Calculated properties

WMo3S3Te5 [P1], F_S center (site 3 of 3), 1 in every 6 substituted by DFT (PBE) => net spin moment of the cell 0.998 μB, largest spin moment on one atom 0.892 μB
CdMgSSe [Pmm2], P_S center, 1 in every 8 substituted by DFT (PBEsol) => net spin moment of the cell 1 μB, largest spin moment on one atom 0.317 μB
BiSbSe2 [P3m1], neutral Se_Bi center (site 2 of 3), 36-atom simulation cell by PBE+D3(BJ) (remark: doubtful) => net spin moment of the cell 0.333 μB, largest spin moment on one atom 0.065 μB
vacancy-ordered double perovskite Cs2PtBr6, neutral Va_Br center, 36-atom simulation cell by DFT (r2SCAN) => net spin moment of the cell 0.997 μB, largest spin moment on one atom 0.484 μB
MgZnAl4O8 [F-43m], neutral H_i center, 28-atom simulation cell by DFT (PBE) => net spin moment of the cell 1 μB, largest spin moment on one atom 0.304 μB
CdCl2-type CdBr2 [R-3m], neutral Br_i center, 36-atom simulation cell by r²SCAN+D3(BJ) => net spin moment of the cell 1 μB, largest spin moment on one atom 0.385 μB
hexagonal LiO, neutral Va_Li center (site 2 of 2), 32-atom simulation cell by DFT (r2SCAN) => net spin moment of the cell 1 μB, largest spin moment on one atom 0.141 μB
HfZrN2Cl2 [R3m], neutral Va_N center (next to 1 Hf and 3 Zr), 24-atom simulation cell by PBE+D3(BJ) (remark: doubtful) => net spin moment of the cell 0.114 μB, largest spin moment on one atom 0.015 μB
GaBAs2 [R3m], neutral Va_Ga center, 28-atom simulation cell by DFT (PBE) (remark: doubtful) => net spin moment of the cell 0.208 μB, largest spin moment on one atom 0.016 μB
Lu2TaNbO8 [P2], neutral Ta_Lu center (site 1 of 2), 24-atom simulation cell by revPBE => net spin moment of the cell 1.999 μB, largest spin moment on one atom 0.497 μB
Si5GeN8 [Pm], neutral Va_Si center (site 2 of 5), 28-atom simulation cell by DFT (r2SCAN) => net spin moment of the cell 4 μB
Ga6Al2TeSe7 [P3m1], Si_Al center (site 2 of 2), 25% Si-doped by PBE+D3(BJ) (remark: doubtful) => net spin moment of the cell 0.199 μB, largest spin moment on one atom 0.020 μB
InAl2P2As [P3m1], Si substituting for As, 1 in 9 by r²SCAN+D3(BJ)-ATM (remark: doubtful) => net spin moment of the cell 0.500 μB, largest spin moment on one atom 0.057 μB
Si3CO8 [C2], In_Si center (site 2 of 2), 1 in every 12 substituted by DFT (PBEsol) => net spin moment of the cell 1 μB, largest spin moment on one atom 0.162 μB
HfZrTi2Se8 [Pmm2], In_Ti center (site 1 of 2), 1 in every 4 substituted by vdW-DF-cx (remark: doubtful) => net spin moment of the cell 0.001 μB, largest spin moment on one atom 0.000 μB
H2NiO2 [P-3m1], N_O center, doped with 8.33% nitrogen and biaxially strained by +0.75% in the (0001) plane by rev-vdW-DF2 => net spin moment of the cell 11 μB, largest spin moment on one atom 1.584 μB